crystal & symmetry & system & theory & electron effective mass [m_e] \\
\hline
Na$_2$ZnSiSe$_4$ & #82 & at 6 GPa & TASK & 0.85 \\